DFT results

Y₄GaAsS₂ (P2/m, monoclinic) | HISS | N(E) within ~0.4 eV of EF 0.202 states/eV per atom
LaNi₂Al₅ (Immm, orthorhombic) | DFT (PBEsol) | N(E) within ~0.4 eV of EF 0.355 states/eV per atom
TiPtNiZn (I-4m2, tetragonal) | AM05 (remark: doubtful: the average over energy may be far from the value at the Fermi level itself, and can even change the other way) | N(E) within ~0.4 eV of EF 0.689 states/eV per atom
Sr₂MnNi₃Ge₄ (C222, orthorhombic), Ag_Ni defect (5-fold site), 1 in 9 | DFT (PBEsol) (remark: doubtful: it relaxed to a cell whose proportions differ from the given one's by over 8%) | N(E) within ~0.4 eV of EF 0.607 states/eV per atom | spin polarization around the Fermi energy 0.42 % | net spin magnetization integrated over the cell 7.419 Bohr magnetons | maximum local spin moment 2.836 Bohr magnetons
TaTi₂Ni₃Al₁₈ (C2, monoclinic) | r²SCAN+rVV10 | N(E) within ~0.4 eV of EF 0.366 states/eV per atom
CaCu₂O₃ (Pmmn, orthorhombic), Sc_Cu defect, 25% Sc | OFR2 (remark: doubtful) | N(E) within ~0.4 eV of EF 0.248 states/eV per atom
ordered Zr₀.₇₅Ti₀.₂₅N (Cmmm, orthorhombic) | r2SCAN meta-GGA | N(E) within ~0.4 eV of EF 0.367 states/eV per atom
Cu3Au3In2 (Pmmm) | BLYP | N(E) within ~0.4 eV of EF 0.296 states/eV per atom
MnGa₂ (P4/mmm, tetragonal), Mo_Mn defect, 25% Mo | r2SCAN meta-GGA | N(E) within ~0.4 eV of EF 0.396 states/eV per atom | spin polarization around the Fermi energy -23.43 % | net spin magnetization integrated over the cell 8.654 Bohr magnetons | maximum local spin moment 3.418 Bohr magnetons
Zr₄ZnO₂ (P2₁/m, monoclinic) | TASK | N(E) within ~0.4 eV of EF 0.432 states/eV per atom
Ba₅Al₆ (P-6m2, hexagonal), neutral Baᵢ defect, 33-atom cell | DFT (PBEsol) | N(E) within ~0.4 eV of EF 0.628 states/eV per atom
Ba₂CuAuO₄ (P4/mmm, tetragonal), neutral Cuᵢ defect, 32-atom cell | BLYP | N(E) within ~0.4 eV of EF 0.430 states/eV per atom | maximum local spin moment 0.000 Bohr magnetons
Zr₄AuSnC₂ (P-6m2, hexagonal), neutral Cᵢ defect, 32-atom cell | SOGGA | N(E) within ~0.4 eV of EF 0.454 states/eV per atom
TaW₈ (I4/mmm, tetragonal), neutral Ta_W defect (next to 8 W), 27-atom cell | HISS (remark: doubtful) | N(E) within ~0.4 eV of EF 0.272 states/eV per atom
RuGa (P4/mmm, tetragonal), under -1.5% of biaxial strain in the (001) plane | LAK | N(E) within ~0.4 eV of EF 0.748 states/eV per atom
Ta₃V₂Si (Cmmm, orthorhombic) | r2SCAN meta-GGA | N(E) within ~0.4 eV of EF 0.909 states/eV per atom | mixing enthalpy with respect to Cmmm V₅Si and Cmmm Ta₅Si 19.41 meV/atom
Sc₅SbTe₄ (I4/m, tetragonal), neutral V_Te defect, 30-atom cell | DFT (PBEsol) | N(E) within ~0.4 eV of EF 0.649 states/eV per atom
MgCuSiO₄ (Imma, orthorhombic) | DFT (PBEsol) | N(E) within ~0.4 eV of EF 0.413 states/eV per atom | spin polarization around the Fermi energy -68.55 % | maximum local spin moment 0.582 Bohr magnetons
CuFeCo₄Se₈ (I-4m2, tetragonal), neutral V_Se defect (next to 3 Co and 1 Cu), 28-atom cell | r²SCAN+rVV10 (remark: not the ground state) | N(E) within ~0.4 eV of EF 0.397 states/eV per atom | spin polarization around the Fermi energy 0.29 % | net spin magnetization integrated over the cell 9.055 Bohr magnetons | maximum local spin moment 3.195 Bohr magnetons
Pd12Ag3Cu (P4/mmm), neutral Ag vacancy (site 1 of 2), 32-atom cell | r²SCAN+D3(BJ)-ATM | N(E) within ~0.4 eV of EF 0.928 states/eV per atom
Rh₃Zn (I4/mmm, tetragonal), In_Zn defect, 1 in 8 | r2SCAN meta-GGA | N(E) within ~0.4 eV of EF 0.817 states/eV per atom
In₂S (R-3m, rhombohedral) | r²SCAN+SOC | N(E) within ~0.4 eV of EF 0.309 states/eV per atom
Ni₅InP (P4/mmm, tetragonal), Co_Ni defect (12-fold site), 1 in 20 | HSE06 hybrid DFT | N(E) within ~0.4 eV of EF 0.244 states/eV per atom
Cs₂OsCl₄Br₂ (I4/mmm, tetragonal), neutral Cl_Br defect, 36-atom cell | optB88-vdW | N(E) within ~0.4 eV of EF 0.472 states/eV per atom | spin polarization around the Fermi energy -81.21 % | net spin magnetization integrated over the cell 7.913 Bohr magnetons | maximum local spin moment 1.298 Bohr magnetons
Ba7BiSb2O2 (I4/mmm), neutral O vacancy, 24-atom cell | r²SCAN+D3(BJ) | N(E) within ~0.4 eV of EF 0.659 states/eV per atom
Sc₄Ge₂O (I4/mmm, tetragonal), Sb_Ge defect, 1 in 10 | r2SCAN meta-GGA | N(E) within ~0.4 eV of EF 0.750 states/eV per atom
PtTa₂Se₆, neutral V_Ta defect in a sheet, 27-atom cell | BEEF-vdW | N(E) within ~0.4 eV of EF 0.229 states/eV per atom
Ba₃Ga₂ (P4/mbm, tetragonal), neutral Krᵢ defect, 30-atom cell | r2SCAN meta-GGA | N(E) within ~0.4 eV of EF 1.018 states/eV per atom
Ca₂ZrPt₃Ge₄ (P-4m2, tetragonal), neutral V_Pt defect (5-fold site), 30-atom cell | r2SCAN meta-GGA | N(E) within ~0.4 eV of EF 0.420 states/eV per atom
1T-VS₂, Al_V defect, 25% Al | AM05 | N(E) within ~0.4 eV of EF 0.651 states/eV per atom | spin polarization around the Fermi energy 27.61 % | net spin magnetization integrated over the cell 1.174 Bohr magnetons | maximum local spin moment 0.438 Bohr magnetons
Ta3V3Rh2 (R32), neutral Ta vacancy, 32-atom cell | optB88-vdW | N(E) within ~0.4 eV of EF 1.019 states/eV per atom
GdAgSi (P-62m), Y substituting for Gd, 1 in 9 | r2SCAN meta-GGA | N(E) within ~0.4 eV of EF 0.193 states/eV per atom | spin polarization around the Fermi energy 3.32 % | net spin magnetization integrated over the cell 56.5 Bohr magnetons | maximum local spin moment 7.104 Bohr magnetons